tungsten phosphide (WP) (space group P-6m2); DFT (PBEsol); ΔHf: -0.49 eV atom⁻¹
AsMnSe₃ (space group C2/m); DFT-LDA (remark: doubtful: it includes the strain energy of another functional's geometry); ΔHf: -0.15 eV atom⁻¹